| Crystal | Symmetry | System | Theory | Result |
|---|---|---|---|---|
| AlTe | Fm-3m, no. 225 | -1.5% uniaxial strain along [001] | PBEsol | electronic DOS in a window of about ±0.2 eV centered on the Fermi energy 0.435 states/eV per atom; average electron speed at the Fermi level 9.949 10⁵ m/s; strain-induced change in total energy 1.785 meV atom⁻¹; uniaxial stress σ (positive in tension) -1.699 GPa |
| Ta3Al5 | Cmmm, no. 65 | - | LDA | electronic DOS in a window of about ±0.2 eV centered on the Fermi energy 0.475 states/eV per atom |